Computed values

AlYF₆ in Fm-3m, +3% biaxial strain parallel to (001), zero out-of-plane strain | revTPSS | theoretical smallest direct gap 7.472 eV
Al₃GaLa in I4mm | HSE06 | formation energy -0.5 eV/atom
Zn₂MgN₂ in P-3m1 | r²SCAN | theoretical smallest direct gap 0.715 eV
BiZnCu in Cmcm | HSE06 | theoretical band gap 0.0 eV
SnGa₂ZnSr in Imm2 | GGA-PBEsol | lowest optical phonon at the zone centre (negative if imaginary) 41.95 cm⁻¹ | electron-phonon coupling constant λ 0.383 | electrons' mean free path at 300 K 9.424 nm
SrSe₂ in C2/c | B3PW91 | theoretical smallest direct gap 1.952 eV
Cd₂Rb₂F₄BrCl in I4mm | r²SCAN+D4 | volume 23 Å³/atom
Zn₂Si₂PAs₃ in C2, (001) biaxial strain, ε = +2% | DD-RSH-CAM | theoretical band gap 1.7 eV
Cu₂Zr₈InMg in I4/mmm | HISS | volume 21 Å³/atom
CuPtSr in P-6m2 | HSE06 (remark: doubtful: it includes the strain energy of another functional's geometry) | formation energy -0.5 eV/atom
Sn₂Be₂PAs₃ in C2 | DSH | theoretical smallest direct gap 1.579 eV
InGaAl2P4 in Cm, -4.5% biaxial strain in the (001) plane | GGA-PBEsol (remark: without LO-TO splitting) | highest zone-center phonon 472 cm-1
In₂HgTe₂Se₂ in P2 | mBEEF | volume 34 Å³/atom
CuRhTe₄ in P2/m, -1.6% strain applied along the [100] axis | GGA-PBEsol | density of states within about 0.2 eV of the Fermi level 0.439 states/eV per atom | energy relative to the unstrained cell 1.073 meV/atom | uniaxial stress, positive in tension -0.998 GPa
Sc₂OSeF₂ in R-3m, in the Lu₂OSeF₂ lattice | r²SCAN | static dielectric constant 61
Sn₃MgO₄ in Pmm2 | TASK | hole mass (harmonic mean over directions) 0.657 m_e